Computed values

[HSE06] zinc-blende GaAs (F-43m), O on As's site next to a vacancy of Ga, charge 0, spin 1, about Cs symmetry, nucleus: O with 3 Ga at 2.00 Å, part of the defect, 4.43 Å from the atom with the most spin: principal ¹⁷O hyperfine value (smallest in size) = 0.06 MHz, principal ¹⁷O hyperfine value (middle in size) = 0.13 MHz, principal ¹⁷O hyperfine value (largest in size) = 0.38 MHz, core-polarization part of the isotropic ¹⁷O hyperfine coupling = 0.20 MHz
[CCSD(T)//ωB97X-D3(BJ)] gas-phase ion-pair formation e⁻ + CH2NHMe → NHMe⁺ (rearranged) + CH2⁻ + e⁻, parent molecule: methylaminomethyl radical (remark: not checked against measurements): thermochemical threshold energy at 0 K = 9.51 eV
[r2SCAN+rVV10] bare Ru(0001), reaction [C6H15O3Si]* + Hf(OtBu)4 → OtBu* + [C6H15O3Si]Hf(OtBu)3* (Hf(OtBu)4 = tetrakis(tert-butoxo)hafnium) at a full inhibitor layer of trimethoxy(propyl)silane (bound by Si(nPr)(OMe)3 → SiC6H15O3* + ½ H2; 1.9 per nm²), less one molecule per cell,, 1.57 nm² cell (remark: not checked against measurements; other bonds change too): reaction energy (from the separated reactants to the adsorbed products) = -1.97 eV
[r2SCAN] amorphous InGaZnO4, O atom (bonded to 1 In and 2 Ga; to 1 In, 2 Ga and 1 Zn without the defect; 2.86 Å from the defect) at interstitial H (charge +1; as a hydroxyl; nearest metals Ga at 2.3 Å, Zn at 2.6 Å, In at 2.8 Å, In at 2.9 Å and In at 3.0 Å) (remark: not checked against measurements; a learned potential made the glass; includes a lasting rearrangement of the glass; without the cell's charged background, about 0.2 eV higher per unit of positive charge; with the core hole its sign may differ): initial-state O 1s binding-energy shift (relative to its element's mean in the defect-free film) = 0.12 eV, initial-state O 1s binding-energy shift (relative to the same atom without the defect) = -0.20 eV
[LAK + Boltzmann transport] CsCl-type RuAl(110) with one adsorbed Ti atom per cell, 101 Å² surface cell (remark: the same calculation in r2SCAN missed its lab check on pure metals): diffuseness 1 - p of electron scattering (share of drift momentum lost, 0 if specular) = 0.599, added resistivity times thickness per surface of a thick film (averaged over current directions) = 6.56 μΩ cm nm, added resistivity times thickness per surface of a thick film (current along [001]) = 2.17 μΩ cm nm, added resistivity times thickness per surface of a thick film (current along [1-10]) = 10.97 μΩ cm nm, diffuse-scattering cross-section per defect = 19.2 Å², rise in resistivity times thickness over the clean surface's, scaled to one defect per nm² = 2.11 μΩ cm nm
[rev-vdW-DF2] elementary step CH2CHC* + * → CH2CC* + H* on Al3Ti(110) with Al termination (remark: this method missed its lab check): activation barrier from the adsorbed reactant = 1.16 eV
[ωB97M-V//ωB97X-D3(BJ)] gas-phase dissociation MgH(vinyl) → MgH + C2H3 (remark: not checked against measurements): bond dissociation energy at 0 K = 3.14 eV
[r2SCAN] amorphous In-Ga-Zn oxide (In:Ga:Zn = 2:1:2), O atom (neighbours Ga at 1.87 Å (which has 3 O), Zn at 2.06 Å (4 O), In at 2.17 Å (5 O), Zn at 2.24 Å (4 O); 3.23 Å from the defect) at an O vacancy (charge +1; the missing O was bonded to 2 Ga and 1 Zn; nearest metals Ga at 1.6 Å, Zn at 2.2 Å, Ga at 2.7 Å, Zn at 2.9 Å and Ga at 3.4 Å) (remark: a learned potential made the glass; this form is never the stable one in HSE06): net s spin on the atom (in its PAW sphere) = 0.003 electrons, net p spin on the atom (in its PAW sphere) = 0.048 electrons